Calculated properties

Calculations on Bi3SbSeTe5 [Pm] (+0.5% biaxial strain in the (001) plane) with HSE06+D3 yield a computed energy gap of 0.55 eV.
Calculations on SiS [Cmc21] (+2.25% uniaxial strain along [100]) with TM (remark: doubtful: the gap is so narrow that the bands may be crossed or inverted) yield a computed energy gap of 0.06 eV.
With DFT-r2SCAN, we obtain for Al5RuCuCo2Pt [Cm] (+1.5% uniaxial strain along [010]) a computed energy gap of 0.00 eV.
With DFT-HSE06, we obtain for Al6MoNb [P4/mmm] a computed energy gap of 0.00 eV.
With GAM, we obtain for BiAu2AgBa4 [R3m] (R3m order with 50% unlike pairs) a computed energy gap of 0.00 eV.
With r2SCAN+rVV10, we obtain for Ti2NbSiGe5 [C2] a computed energy gap of 0.00 eV.
With HSE12s, we obtain for SnCd2La5 [I4/mcm] (-2.4% biaxial strain in the (001) plane) a computed energy gap of 0.00 eV.
With DFT-HSE06, we obtain for InPt2 [P63/mmc] (on the lattice of Ni2In) a computed energy gap of 0.00 eV.